When RuPtW in P4/nmm is calculated with PET-OMat-S (machine-learned potential), the frequency of the lowest Γ-point optical mode (negative values denote imaginary frequencies) is 45.23 cm-1.